(023) Zr3Ni surface in Cmcm, non-spin-polarized; DFT-r2SCAN; electron work function: 4.0 eV
(110) BeZnGa6As8 surface in F-43m, another termination; DFT-r2SCAN; electron work function: 4.8 eV
(001) Rh2Si surface in Pnma; DFT-r2SCAN; electron work function: 4.7 eV
(110) CaScPd2 surface in Fm-3m; r2SCAN+rVV10; electron work function: 3.1 eV
(001) SrTh3Au2 surface in P4/mmm; DFT-r2SCAN; electron work function: 2.2 eV
(11-20) CuTi2TaS6 surface in R-3; r2SCAN+rVV10; electron work function: 5.4 eV
(001) Pt6P surface in P4/mmm; DFT-r2SCAN; electron work function: 5.5 eV
(101) Cs3Cu4Se4 surface in P2/m; DFT-PBE; electron work function: 3.3 eV
(111) LiZrGa2 surface in P4/mmm; r2SCAN+rVV10; electron work function: 3.8 eV
ThRh in Pm-3m, (310) surface; r2SCAN+rVV10; electron work function: 3.1 eV
Th2SbN2 in I4/mmm, (101) surface; r2SCAN+rVV10; electron work function: 4.1 eV
YHf2W3Re3 in P-3m1, (0001) surface; DFT-r2SCAN; electron work function: 2.5 eV
(211) ScPd surface in Pm-3m; r2SCAN+rVV10; electron work function: 3.5 eV
CaOsIrSi2 in I-4m2, (001) surface; DFT-r2SCAN; electron work function: 2.0 eV
(111) La3Tl surface in Pm-3m; DFT-PBE; electron work function: 3.0 eV
(001) RuAsTe surface in P2_1/c; r2SCAN+rVV10; electron work function: 4.7 eV